Simulation summary

ωB97M-V/C-PCM//B3LYP-D4 run on Si–Ge bond oxidation in SiH₂(OH)-GeH₃ (SiGe cluster model) by aqueous H₂SO₅, 3 further explicit waters, etchant at 1 mol/L, its parts already together, multistep oxidation (remark: this method missed its lab check; a lower path may exist; ωB97M-V's barriers for Ge and SiGe are far above those from measured etch rates) finished: overall free-energy barrier ΔG‡ (25 °C, largest climb from the reactants or any earlier minimum) = 101.2 kJ mol⁻¹, common logarithm of the transition-state theory (TST) rate per bond per second with 1 molar pre-associated etchant at 25 °C = -4.9
DLPNO-CCSD(T)/CBS//B3LYP-D4 plus ωB97M-V/SMD solvation run on the aqueous cleavage of the Si-H bond of SiH(SiH3)2-H (a cluster model of silicon) by OH⁻, 2 further explicit waters, etchant at 1 mol/L, associative path (remark: this method missed its lab check; rough, as its top isn't a saddle) finished: overall free-energy barrier ΔG‡ (25 °C, largest climb from the reactants or any earlier minimum) = 63.3 kJ mol⁻¹, common logarithm of the transition-state theory (TST) rate per bond per second in 1 molar etchant at 25 °C = 1.7